Simulation summary

According to DFT-r2SCAN, the (100) surface of NaAcPb2S4 (I4/mmm) (8.9 Å film) has a surface energy of 0.4 J/m².

At the DFT (LDA) level, TaRuCo2(100) (I4/mmm) (7.4 Å film) (remark: doubtful: it includes the strain energy of another functional's geometry) shows a surface energy of 3.6 J/m².

According to DFT-r2SCAN, MgLaAg2(10-10) (P63/mmc) (4.2 Å film) has a surface energy of 1.1 J/m².

According to DFT-HSE06, Rh4Pt5(100) (I4/mmm) (8.2 Å film) (remark: doubtful: it includes the strain energy of another functional's geometry) has a surface energy of 2.2 J/m².

At the PET-OMat-S (machine-learned potential) level, Fe2Co2Al7(010) (C2/m) (3.7 Å film) shows a surface energy of 2.0 J/m².

According to OFR2, TaPt2(001) (I4/mmm) (16.8 Å film) (remark: doubtful: it includes the strain energy of another functional's geometry) has a surface energy of 2.5 J/m².

At the rev-vdW-DF2 level, ordered Hf0.2Ti0.8C(100) (C2/m) (8.9 Å film) (remark: doubtful: it includes the strain energy of another functional's geometry) shows a surface energy of 4.2 J/m².

At the BEEF-vdW level, In3Te(001) (Pnma) (12.9 Å film) (remark: doubtful: it includes the strain energy of another functional's geometry) shows a surface energy of 0.2 J/m².

According to DFT-PBEsol, Y5ZrSb6(010) (C2/m) (19.3 Å film) has a surface energy of 1.2 J/m².

At the DFT-PBEsol level, FeCo3Ni2(110) (C2/m) (9.6 Å film) shows a surface energy of 2.8 J/m².

According to PBEsol+U+SOC, the (010) surface of Cr2Ag2SbS6 (C2/m) (10.7 Å film) (remark: doubtful: it includes the strain energy of another functional's geometry) has a surface energy of 0.6 J/m².

According to DFT-HSE06, the (11-20) surface of YNi4Ga2Al (R-3m) (6.0 Å film) (remark: doubtful: it includes the strain energy of another functional's geometry) has a surface energy of 1.6 J/m².